Computed values

amorphous oxide with a metal composition of In:Ga:Zn = 1:1:2, Zn atom (bonded to 4 O; 3.69 Å from the defect) at interstitial H (charge -1; as a hydroxyl; nearest metals Ga at 2.4 Å, In at 2.7 Å, In at 2.8 Å, Zn at 3.0 Å and In at 3.0 Å) | LAK on r²SCAN geometries (remark: such values missed their lab check; a learned potential made the glass; it may ionize in a larger cell; metals trap two of the electrons, and in HSE06 such forms are almost never as stable as charge +1; includes a lasting rearrangement of the glass) | ⁶⁷Zn quadrupole coupling constant (C_Q): 22.2 MHz
a-Al₂O₃ with OH coverage of 7.2 nm⁻², Cl atom (bonded to Si; accepting an H bond from O) of intact adsorbed SiHCl3, θ = 0.90 nm⁻² | r²SCAN+rVV10 (remark: one small patch, and a learned potential made the glass; the surface is metastable, as it has a lower form; at best metastable, as a reacted form is lower; a bond of the surface opens) | length of the Cl–Si bond: 2.28 Å | length of the hydrogen bond accepted from oxygen, measured between H and the acceptor: 2.17 Å | vertical offset Δz from the highest non-H atom of the pre-adsorption surface: 0.3 Å
single gas-phase pair of neutral Ne and Lu atoms, energies in the center-of-mass system, classical scattering by the repulsive branch of the lowest state identified | scalar-relativistic Hartree-Fock (remark: not checked against measurements) | diffusion cross section at 100 eV: 3.30 Å² | diffusion cross section at 300 eV: 1.92 Å² | diffusion cross section at 1000 eV: 1.01 Å² | diffusion cross section at 3000 eV: 0.500 Å²
gaseous AlH(OtBu), name: (tert-butoxo)hydridoaluminium | ωB97X-D3(BJ) | stockholder (Hirshfeld) charge on Al: 0.37 e | Hirshfeld (stockholder) charge of the terminal H directly attached to the central Al: -0.15 e | Hirshfeld charge on the tert-butoxide ligand: -0.22 e | net Hirshfeld spin population at the Al site: 0.77 | Hirshfeld ρ_s of the terminal H at the central Al: 0.13 | net spin population on the t-butoxy moiety from Hirshfeld partitioning: 0.10
HfZrO4 (Pc), Mg on Hf's site, net spin 1 μB at charge -1 and 0 μB at charge -2 | r²SCAN (remark: one charge is never the lowest (negative U); such energies were too low in their lab check) | photon energy of vertical emission on electron capture at charge -1, if radiative: 2.89 eV
single gas-phase pair of neutral Kr and Bi atoms, lowest-energy electronic solution found, vs. two non-interacting atoms | scalar-relativistic LDA (remark: not checked against measurements; lacks spin-orbit coupling, which matters here) | interatomic potential at 1.8 Å: 13.56 eV | interatomic potential at 2 Å: 6.553 eV | interatomic potential at 2.2 Å: 3.218 eV | interatomic potential at 2.4 Å: 1.701 eV | interatomic potential at 2.6 Å: 1.079 eV | interatomic potential at 2.8 Å: 0.615 eV
silicon, magnesium at a substitutional site, net magnetization 1 μB (q = -1), 0 μB (q = -2) | HSE06 (remark: such values missed their lab check) | Franck–Condon energy E_FC in final charge state -1, from the ground-state geometry of initial charge state -2: 0.15 eV | Huang–Rhys factor S for relaxation in charge state -1 from the geometry of charge state -2: 5.8 | effective mode energy in charge state -1, one-dimensional -1/-2 configuration coordinate: 26 meV | Franck–Condon energy E_FC in final charge state -2, from the ground-state geometry of initial charge state -1: 0.16 eV | Huang–Rhys factor S for relaxation in charge state -2 from the geometry of charge state -1: 5.6 | effective mode energy in charge state -2, one-dimensional -1/-2 configuration coordinate: 29 meV
gas-phase ion-pair formation e⁻ + Mg(NH2)(NEt2) → Mg(NH2)⁻ + NEt2⁺ (rearranged) + e⁻ | ωB97M-V//ωB97X-D3(BJ) (remark: not checked against measurements) | reaction threshold energy from thermochemistry at 0 K: 7.11 eV
[CrF₄(H₂O)₂]⁻(aq), octahedral, spin multiplicity 4 | B3LYP-D4/C-PCM with 12 explicit outer waters | average Cr–F bond length: 1.914 Å | mean chromium–oxygen distance for inner-sphere water ligands: 2.040 Å | number of H-bonds donated to outer-shell waters: 4 | number of hydrogen bonds accepted from outer-sphere water molecules: 7
hexagonal silicon carbide (P6₃mc, No. 186), substitutional B on the C site at the (5,3) triple Shockley stacking fault on the (0001) plane, 4H polytype, Zhdanov notation read towards the Si face, charge state -1 | PBEsol on rescaled r²SCAN geometries (VASP) (remark: not checked against measurements; uncertain by about 0.01 eV from the potential step across the fault) | energy change on moving the guest from a bulk cubic site on its lower-energy side of the polar fault to the site nearest the fault plane (negative if bound): 0.070 eV
aqueous cleavage of the In-O bond of [In(OH)3-OSi(OH)3]⁻ (a cluster model of a silicate of In) by H2O2 (keeping its O-O bond), explicit solvation by 3 extra H2O, etchant conc. 1 M, alternate mechanism to the lowest found, via initial addition of the new ligand to the metal | ωB97M-V/SMD//B3LYP-D4 (remark: this method missed its lab check; the metal has fewer neighbors than in many solids, so may react far more easily than its film; the metal may hold too few waters; ωB97M-V's barriers on metals are below measured ones; forms with a further bridge, which can be much lower, were left out) | Gibbs free energy barrier at 25 °C (largest rise from the reactants or any preceding minimum): 42.7 kJ mol⁻¹
B2 OsZr | RPBE + Boltzmann transport with electron-phonon scattering (remark: the same calculation in r2SCAN missed its lab check) | intrinsic (phonon-limited) resistivity ρ at 295 K: 4.38 micro-ohm cm | EMFP at 295 K (ρλ product / phonon-limited resistivity): 43.7 nm
clean molybdenum (110) versus OH-terminated amorphous Ta₂O₅ (4.7 OH/nm²), initial uptake of MoCl5 after the inhibitor 3-hexyne (100 Pa; a full layer wherever it stays), precursor partial pressure 10 Pa | transition-state theory on rev-vdW-DF2//r²SCAN+rVV10 (no better than guessing on published processes) (remark: this method missed its lab check on sticking probabilities; first steps on ideal surfaces, not a film's selectivity; one patch of a glass that a learned potential made; the limits are for a further step that takes 1 s or no time; the slab has a lower form; this approach missed its lab check on selectivity; uptake on Mo(110) is rough; uptake on Ta2O5 may be too high) | lower limit of log10 of the uptake-rate ratio Mo(110)/Ta₂O₅ at 250 °C: -3.0 | lower limit of log10 of the uptake-rate ratio Mo(110)/Ta₂O₅ at 400 °C: -6.3 | lower limit of log10 of the uptake-rate ratio Mo(110)/Ta₂O₅ at 550 °C: -8.5 | upper limit of log10 of the uptake rate on Mo(110) over that on Ta₂O₅ at 250 °C: -0.1 | upper limit of log10 of the uptake rate on Mo(110) over that on Ta₂O₅ at 400 °C: -0.8 | upper limit of log10 of the uptake rate on Mo(110) over that on Ta₂O₅ at 550 °C: -1.4
the gas-phase dissociative electron attachment e⁻ + GeCl3(acac) → GeCl3⁻ + acac, acac: acetylacetonato | PBE0-D3(BJ)//ωB97X-D3(BJ) (remark: not checked against measurements) | reaction threshold energy from thermochemistry at 0 K: -0.88 eV
complex of one oxygen vacancy and 2 hydrogen atoms near the a-Al₂O₃/a-InGaZn₄O₇ interface, 2.2 Å deep in a-InGaZn₄O₇, measured from interface 1 | HSE06 (remark: one site in one model; not checked against measurements) | E_b relative to 2 free H atoms (positive if bound), at fixed charge q = +1: 3.97 eV | E_b relative to 2 free H atoms (positive if bound), at fixed charge q = 0: 4.88 eV | binding energy against dissociation into 2 free H atoms (positive = bound), at E_F = E_C of amorphous InGaZn₄O₇: 4.88 eV
M-phase (P21/c) ZrO₂ (110) film with 8 layers of metal ions and vacuum on both sides, biaxially strained by +3%, no adsorbates | PBEsol on r²SCAN+rVV10 geometries (remark: not checked against measurements) | specific surface energy (mean of both faces, relative to the equally strained crystal): 1.3 J/m^2 | E − E_bulk(monoclinic P21/c, unstrained): 479.5 meV per cation | E_rel of the parent bulk at equal strain (ref. unstrained bulk m-phase, P21/c): 68.6 meV per cation | vacuum-level difference ΔE_vac between the two sides (absolute value): 0.00 eV
2H-tungsten disulfide, arsenic dopant on a tungsten site, each chemical potential set to the energy per atom of the pure element | HSE06 (remark: a hybrid suits this metal reservoir poorly; not checked against measurements) | defect formation energy E^f for a mid-gap Fermi level: 5.38 eV | favored charge state for the Fermi level at the gap center: -1 e | formation energy in the 0 charge state with the Fermi level at the valence band maximum: 5.83 eV | formation energy in the -1 charge state with the Fermi level at the valence band maximum: 6.17 eV
low-density a-InGaZnO₄ (ρ = 4.75 g/cm³), O atom (bonded to 2 Ga and 1 Zn; 3.89 Å from the defect) at an O vacancy (charge 0; the missing O was bonded to 1 In, 1 Ga and 1 Zn; nearest metals In at 1.5 Å, Zn at 1.7 Å, Ga at 2.7 Å, Zn at 2.9 Å and Zn at 3.5 Å) | LAK on r²SCAN geometries (remark: such values missed their lab check; a learned potential made the glass; includes a lasting rearrangement of the glass) | ¹⁷O QCC (C_Q): -4.19 MHz
bare (110)-oriented molybdenum surface, surface Mo atom (bonded to 10 Mo, and to C and O of the adsorbate; 0.1 Å above the adsorbate-free surface's top heavy atom; one of 3 alike) beside the adsorbed product of the step Co(C5H5)(CO)* → Co(C5H5)* + CO* (earlier: CoCp(CO)2 dissociates at its bond to CO), θ = 0.89 nm⁻² | RPBE ΔSCF on r²SCAN+rVV10 geometries (remark: its lab check passed, but had no case like this; the product may have lower forms) | Mo 3d5/2 BE (vs. E_F, one-point calibration to experiment): 227.79 eV | ΔBE(Mo 3d5/2) vs. the substrate peak: -0.10 eV
decomposition of CH₃N* into CH₂N* and H* over Si/Ti-terminated TiSi₂(131) in the C54 phase (lattice constants ordered a < b < c) | harmonic transition-state theory on optB88-vdW//rev-vdW-DF2 (remark: the same calculation in rev-vdW-DF2 missed its lab check on barriers) | log10 of the forward rate constant in s⁻¹ at 200 °C: 5.2 | log10 of the forward rate constant in s⁻¹ at 300 °C: 6.5 | log10 of the forward rate constant in s⁻¹ at 400 °C: 7.3 | log10 of the backward rate constant in site⁻¹ s⁻¹ at 300 °C and unit coverages: 9.1
three-coordinated Si defect (2 × Si, 1 × O neighbors) near the interface of Si(001) with a SiO₂/HfO₂ stack, SiO₂ next to the Si, 0.6 Å into the Si from interface 1, the upper (001) face of Si against SiO2, total charge 0, reaction: Si• + NH3 → Si-NH2 + H | LC-ωPBE + transition-state theory with a kT/h prefactor (remark: one path at one site in one model; the bonds that change differ from those named; the released atom ends up bonded, not free; may include a change elsewhere in the stack; the products have a lower arrangement; not checked against measurements) | log10 of the ZPE-corrected reverse rate constant in s⁻¹ at 125 °C: -0.3 | log10 of the ZPE-corrected reverse rate constant in s⁻¹ at 400 °C: 5.3
fcc Rh(111) under a thin melt-quenched Rh2O3 layer, layer of 45 atoms per nm², mean of 2 samples, 100 Å² surface cell | r²SCAN (remark: not checked against measurements; a learned potential made the layer) | share of surface-reflected electrons that conserve k∥: 0.22 | R_inter (fraction of electrons reflected into another band): 0.53
gas-phase ligand-exchange reaction TiI₄ + Si₂H₆ → TiHI₃ + SiH₃SiH₂I | ωB97X-D3(BJ) | Δ‡S at 298 K and 1 bar (singlet PES, referenced to separated reactants): -161.1 J/(mol K) | ZPE(TS) − ΣZPE(isolated reactants) for the singlet path: 6.3 kJ mol⁻¹
zinc-blende AlP (F-43m), H on P's site | r²SCAN with HSE06 band edges (remark: a charge may not be stable) | acceptor level (0/-) above E_v: 2.23 eV | acceptor level (0/-) below E_c: 0.06 eV